Simulation summary

Q: What does DFT (r2SCAN) give for AlMn$_3$C (No. 221) (at 2.5 GPa) (remark: doubtful)?
A: The atomic volume is 12.2 Å^3/atom.

Q: What does DFT (PBE) give for MoWTa (No. 156)?
A: The atomic volume is 16.6 Å^3/atom.

Q: What does DFT (PBE) give for AuRb$_3$O$_2$ (No. 167)?
A: The atomic volume is 26.3 Å^3/atom.

Q: What does PET-OMat-S (machine-learned potential) give for SnPbSSe (No. 25)?
A: The atomic volume is 28.2 Å^3/atom.

Q: What does DFT (PBEsol) give for Al$_2$Sc$_2$YN$_5$ (No. 160)?
A: The atomic volume is 10.6 Å^3/atom.

Q: What does DFT (LDA) give for ZrMoRu2N2 (P4mm)?
A: The atomic volume is 12.2 Å^3/atom.

Task: estimate the DFT (PBE) result for CdMg2As2 (P-3m1).
Answer: atomic volume 22.6 Å^3/atom

Q: What does PET-OMat-S (machine-learned potential) give for NbCrTiN$_3$ (No. 44) (at 16 GPa)?
A: The atomic volume is 9.3 Å^3/atom.

Q: What does DFT (PBEsol) give for Mn$_4$SrO$_8$ (No. 166)?
A: The atomic volume is 12.5 Å^3/atom.

Q: What does DFT (PBE) give for B$_5$AlN$_4$P$_2$ (No. 8)?
A: The atomic volume is 10.8 Å^3/atom.

Task: estimate the DFT (PBEsol) result for Cu3PSb (P3m1) (at 2 GPa).
Answer: atomic volume 15.6 Å^3/atom

Q: What does MACE-MPA-0+D3(BJ) (machine-learned potential) give for PtHfS$_4$ (No. 10) (+0.8% biaxial strain in the (001) plane)?
A: The atomic volume is 20.1 Å^3/atom.